DFT results

ZrCoGe [Pnma], +1% uniaxial strain along [010] | PET-OMAD-S (machine-learned potential) | V/N: 15 Å3/atom
AlHf3 [Pm-3n], cell parameters taken from Nb3Al | DFT (PBEsol) | bulk modulus B0: 194 GPa
LaNi2B2C [I4/mmm] | PBEsol+DMFT | max. long-lived d moment (PM state): 0.057 μB | largest instantaneous d-shell magnetic moment: 1.024 μB | quasiparticle mass enhancement: 1.174
Au5Zn3 [P4/mmm], +1% biaxial strain in the (001) plane | hybrid DFT (HSE06) | calculated electronic band gap: 0.0 eV
Al3CuLiNiZr3 [P-62c], under 3 GPa pressure | DFT (r2SCAN) | D(E) averaged from about 0.4 eV below to about 0.4 eV above EF: 0.555 states/eV per atom
L12 TiCo3 [Pm-3m] | LDA+SOC | total magnetic moment per atom: 0.1 μ_B/atom
Al12NiCo [P-1] | WC | D(E) averaged from about 0.4 eV below to about 0.4 eV above EF: 0.409 states/eV per atom
Li4Ge2S5O [Cm] | mBJ | calculated minimum direct energy gap: 1.750 eV
ordered Ga0.8Al0.2As0.6Sb0.4 [Imm2], under 0.5 GPa pressure | hybrid DFT (HSE06) | V/N: 25 Å3/atom
UKF6 [R-3] | DFT (PBEsol) | minimum optical phonon frequency ω_min at the Γ point (imaginary modes negative): 68.99 cm⁻¹
Ag3SbO4 [C2/c] | DFT (PBEsol) | D(E) averaged from about 0.4 eV below to about 0.4 eV above EF: 0.293 states/eV per atom
SnP [R-3m] | rev-vdW-DF2 | V/N: 27 Å3/atom
MoTi2Zr [P4/mmm] | EAM (force field) (remark: doubtful: it relaxed to a cell whose proportions differ from the given one's by over 8%) | bulk modulus B0: 146 GPa
TaYZnSrO6 [F-43m] | DFT (PBEsol) | V/N: 12 Å3/atom
Sc2Pb [P4/nmm] | hybrid DFT (HSE06) | D(E) averaged from about 0.2 eV below to about 0.2 eV above EF: 0.261 states/eV per atom
Sc2CI2 [P-3m1] | SCAN+rVV10 | heat of formation: -1.2 eV per atom